{"compound": "substitutional Cu on Ru sites at the RuAl(110)/TaN(0001) interface (WC-type TaN, Ta-terminated)", "system": "A = 1.51 nm² per solute, coincidence lattice of 6:10 surface meshes, azimuthal rotation 24.7°, TaN strained by 1.6% and -0.5%", "method": "r2SCAN meta-GGA", "remark": "not checked against measurements; an idealized interface, with no sites tried inside the TaN; its electronic state is unsure; the host has moments that may be an artifact; the conductor would break within itself first", "energy to move a solute from a substitutional site in bulk RuAl to the RuAl fracture surface (negative if bound) [eV]": -0.53}